Simulation summary

| Compound | System | Theory | Remark | Result |
|---|---|---|---|---|
| bare a-Al2O3 | surface Al atom (bonded to 5 O; 2.4 Å below the adsorbate-free surface's top heavy atom) beside reacted BCl3 (split into BCl2 (on Al and O) and Cl (on Al)), coverage 0.90 per nm² | PBEsol ΔSCF on r2SCAN+rVV10 geometries | its lab check passed, but had no case like this; one small patch, and a learned potential made the glass; its calibration, in a metal, may not carry over; other products may be lower | Al 2p3/2 core ionization energy (relative to the vacuum level of the surface with no adsorbate, calibrated using one experimental peak) 79.83 eV |
| adsorbate-free Al (111) facet | surface Al atom (bonded to 9 Al, and to W of the adsorbate; 0.1 Å above the adsorbate-free surface's top heavy atom; one of 3 alike) beside the adsorbed product of the step W(CO)6 → W(CO)5* + CO*, coverage 0.91 per nm² | PBEsol ΔSCF on r2SCAN+rVV10 geometries | its lab check passed, but had no case like this; the product may have lower forms | Al 2p3/2 binding energy (referenced to the Fermi level, calibrated to one measured line) 72.82 eV; Al 2p3/2 CLS relative to the substrate component 0.18 eV |